Calculated properties

At the GGA-PBEsol level, Ba₂SrTi₃O₉ (Cm, no. 8) ([001]–[100] shear strain: +1.5%) shows an average electron effective mass of 0.72 m_0.

According to GGA-PBEsol, GaSbO4 (C2/m) has an average electron effective mass of 0.22 m_0.

At the r²SCAN level, Ga₃Al₃Sb₂PAs₃ (Cm, no. 8) (-1.5% [100] uniaxial strain) shows an average electron effective mass of 0.25 m_0.

At the SCAN level, MgCd2ZnSe4 (P1) shows an average electron effective mass of 0.13 m_0.

At the HSE06+D3(BJ) level, CaClI (C2/m, no. 12) (remark: doubtful) shows an average electron effective mass of 0.71 m_0.

According to TASK, C₇H₅As (Pc, no. 7) has an average electron effective mass of 2.90 m_0.

At the rVV10 level, C₃H₅I₅NNb (Pna2₁, no. 33) (remark: doubtful) shows an average electron effective mass of 3.38 m_0.

At the GGA-PBEsol level, scheelite zirconium germanate shows an average electron effective mass of 0.86 m_0.